We ran PBEsol+DMFT on the point defect Pb_Al in AlPt2Co [P4/mmm] (substituted fraction x = 1/8) and found that its max. long-lived d moment (PM state) is 1.764 Bohr magnetons and its instantaneous d-shell moment (maximum over sites) is 1.940 Bohr magnetons.
When the point defect P_O (4-fold site) in orthorhombic lanthanum titanium trioxide [Pnma] (substituted fraction x = 1/24) is calculated with PBEsol+DMFT, the max. long-lived d moment (PM state) is 0.465 Bohr magnetons and the instantaneous d-shell moment (maximum over sites) is 1.366 Bohr magnetons.
We ran PBEsol+DMFT on Ta4CoP [I422] and found that its max. long-lived d moment (PM state) is 0.113 Bohr magnetons and its instantaneous d-shell moment (maximum over sites) is 1.460 Bohr magnetons.
When CoTeI [Pmmn] is calculated with PBEsol+DMFT, the max. long-lived d moment (PM state) is 0.184 Bohr magnetons and the instantaneous d-shell moment (maximum over sites) is 1.356 Bohr magnetons.
We ran PBEsol+DMFT on the (10-10) facet of RuTi5 [P6_3/mmc] (slab thickness = 9.4 Å) and found that its max. long-lived d moment (PM state) is 0.281 Bohr magnetons, its instantaneous d-shell moment (maximum over sites) is 1.696 Bohr magnetons and its m*/m_band is 1.209.
We ran PBEsol+DMFT on the point defect Ag_Cu in CuO (cupric oxide) [P4_2/mmc] (substituted fraction x = 1/16) and found that its max. long-lived d moment (PM state) is 0.845 Bohr magnetons and its instantaneous d-shell moment (maximum over sites) is 0.945 Bohr magnetons.
When Co3FeGe [Cmcm] is calculated with PBEsol+DMFT, the max. long-lived d moment (PM state) is 2.463 Bohr magnetons and the instantaneous d-shell moment (maximum over sites) is 2.692 Bohr magnetons.
We ran PBEsol+DMFT on the point defect Co_Ge in D019 Mn3Ge (substituted fraction x = 1/6) and found that its max. long-lived d moment (PM state) is 2.547 Bohr magnetons and its instantaneous d-shell moment (maximum over sites) is 3.023 Bohr magnetons.
We ran PBEsol+DMFT on the point defect Co_Cu in HfCu2Sr2Se5 [C2/m] (25% Co substitution) and found that its max. long-lived d moment (PM state) is 1.898 Bohr magnetons and its instantaneous d-shell moment (maximum over sites) is 1.991 Bohr magnetons.
We ran PBEsol+DMFT on the point defect Zn_Co in full-Heusler SnCo2Mn (substituted fraction x = 1/16) and found that its max. long-lived d moment (PM state) is 3.571 Bohr magnetons and its instantaneous d-shell moment (maximum over sites) is 3.717 Bohr magnetons.
When the (110) facet of Ga2IrCr [Fm-3m] (slab thickness = 6.4 Å) is calculated with PBEsol+DMFT, the max. long-lived d moment (PM state) is 3.875 Bohr magnetons and the instantaneous d-shell moment (maximum over sites) is 4.038 Bohr magnetons.
When the point defect P_O (site 2 of 4) in LaVO4 (lanthanum vanadate) [P2_1/c] (substituted fraction x = 1/16) is calculated with PBEsol+DMFT, the max. long-lived d moment (PM state) is 0.876 Bohr magnetons and the instantaneous d-shell moment (maximum over sites) is 1.689 Bohr magnetons.
We ran PBEsol+DMFT on the neutral point defect Gd_Fe in Fe2GdB2 [I4/mmm] (25-atom simulation cell) and found that its max. long-lived d moment (PM state) is 0.769 Bohr magnetons and its instantaneous d-shell moment (maximum over sites) is 1.866 Bohr magnetons.
When the neutral point defect v_Ta (site 2 of 2) in VWTa2S8 [Pmm2] (24-atom simulation cell) is calculated with PBEsol+DMFT, the max. long-lived d moment (PM state) is 0.511 Bohr magnetons and the instantaneous d-shell moment (maximum over sites) is 1.795 Bohr magnetons.
We ran PBEsol+DMFT on a neutral Rh vacancy in Rh4Pt [I4/m] (30-atom cell) and found that its max. long-lived d moment (PM state) is 0.157 Bohr magnetons and its instantaneous d-shell moment (maximum over sites) is 1.326 Bohr magnetons.
We ran PBEsol+DMFT on NiYB4 [I4/mmm] and found that its max. long-lived d moment (PM state) is 0.061 Bohr magnetons and its instantaneous d-shell moment (maximum over sites) is 1.066 Bohr magnetons.
We ran PBEsol+DMFT on PtNi2Ga [I-4m2] and found that its max. long-lived d moment (PM state) is 0.300 Bohr magnetons, its instantaneous d-shell moment (maximum over sites) is 1.027 Bohr magnetons and its m*/m_band is 1.797.
When the point defect Br_C in AlNb2C MAX phase (substituted fraction x = 1/8) is calculated with PBEsol+DMFT, the max. long-lived d moment (PM state) is 0.088 Bohr magnetons and the instantaneous d-shell moment (maximum over sites) is 1.723 Bohr magnetons.
When ZnRuSc4 [P4/mmm] is calculated with PBEsol+DMFT, the max. long-lived d moment (PM state) is 0.016 Bohr magnetons, the instantaneous d-shell moment (maximum over sites) is 1.436 Bohr magnetons and the m*/m_band is 1.010.
When the (10-10) surface of Zr3Rh2AuAl3 [P-62m] (6.3 Å film) is calculated with PBEsol+DMFT, the max. long-lived d moment (PM state) is 0.052 Bohr magnetons, the instantaneous d-shell moment (maximum over sites) is 1.212 Bohr magnetons and the m*/m_band is 1.017.
When the neutral point defect V_Ba (12-fold site) in Ru2Ba3O7 [I4/mmm] (24-atom simulation cell) is calculated with PBEsol+DMFT (remark: doubtful: the run may have ended in a false, metastable or unconverged electronic or spin state), the max. long-lived d moment (PM state) is 1.689 Bohr magnetons and the instantaneous d-shell moment (maximum over sites) is 2.205 Bohr magnetons.
When the point defect Fe_Pt (site 2 of 5) in Pd3Pt12V [P4/mmm] (8.33% Fe substitution) is calculated with PBEsol+DMFT, the max. long-lived d moment (PM state) is 2.992 Bohr magnetons and the instantaneous d-shell moment (maximum over sites) is 3.121 Bohr magnetons.
We ran PBEsol+DMFT on the point defect Nb_Si in A15 trimolybdenum silicide (12.5% Nb substitution) and found that its max. long-lived d moment (PM state) is 0.072 Bohr magnetons and its instantaneous d-shell moment (maximum over sites) is 1.744 Bohr magnetons.
When Ti2Zr2Se7Te [Pm] is calculated with PBEsol+DMFT, the max. long-lived d moment (PM state) is 0.085 Bohr magnetons, the instantaneous d-shell moment (maximum over sites) is 1.490 Bohr magnetons and the m*/m_band is 1.084.
When the (110) facet of Ni3PdFe2Mn2 [P4/mmm] (slab thickness = 3.7 Å) is calculated with PBEsol+DMFT, the max. long-lived d moment (PM state) is 3.851 Bohr magnetons and the instantaneous d-shell moment (maximum over sites) is 3.944 Bohr magnetons.
When the (100) facet of InNi8 [I4/mmm] (slab thickness = 7.6 Å) is calculated with PBEsol+DMFT, the max. long-lived d moment (PM state) is 0.660 Bohr magnetons, the instantaneous d-shell moment (maximum over sites) is 1.036 Bohr magnetons and the m*/m_band is 2.818.
We ran PBEsol+DMFT on GaRuCa2 [R3m] and found that its max. long-lived d moment (PM state) is 0.089 Bohr magnetons, its instantaneous d-shell moment (maximum over sites) is 1.358 Bohr magnetons and its m*/m_band is 1.081.
When AuTi4N3 [P6_3/mmc] is calculated with PBEsol+DMFT, the max. long-lived d moment (PM state) is 0.079 Bohr magnetons and the instantaneous d-shell moment (maximum over sites) is 1.527 Bohr magnetons.
We ran PBEsol+DMFT on GaZnMn2 [Fm-3m] and found that its max. long-lived d moment (PM state) is 2.558 Bohr magnetons and its instantaneous d-shell moment (maximum over sites) is 2.962 Bohr magnetons.
When Co2N (dicobalt nitride) [Pbcn] is calculated with PBEsol+DMFT, the max. long-lived d moment (PM state) is 0.290 Bohr magnetons and the instantaneous d-shell moment (maximum over sites) is 1.533 Bohr magnetons.
When Ti5Al2C3 [R-3m] is calculated with PBEsol+DMFT, the max. long-lived d moment (PM state) is 0.064 Bohr magnetons and the instantaneous d-shell moment (maximum over sites) is 1.556 Bohr magnetons.
We ran PBEsol+DMFT on the neutral point defect V_S in FeBaS2O8 [P-3] (36-atom simulation cell) and found that its max. long-lived d moment (PM state) is 4.020 Bohr magnetons and its instantaneous d-shell moment (maximum over sites) is 4.127 Bohr magnetons.